According to transition-state theory on r2SCAN+rVV10, the reaction [C6H4N3]* + Ru(tmm)(CO)3 → [C6H4N3]Ru(tmm)(CO)2* + CO (Ru(tmm)(CO)3 = tricarbonyl(trimethylenemethane)ruthenium) at a full inhibitor layer of benzotriazole (bound by benzotriazole + OH* → C6H4N3* + H2O; 2.1 per nm²) on OH-terminated amorphous SiO2 (4.1 OH nm⁻²) (A = 1.45 nm², P = 10 Pa) (remark: not checked against measurements; from a constrained structure, not a true saddle; one patch of a glass that a learned potential made; the separated products may be too high; the slab has a lower form; the true top may be higher; with estimated vibrations) has a log10 of the net rate per site in s⁻¹ at 150 °C, ignoring competing reactions of -6.0, a log10 of the net rate per site in s⁻¹ at 250 °C, ignoring competing reactions of -5.2 and a log10 of the net rate per site in s⁻¹ at 350 °C, ignoring competing reactions of -4.6.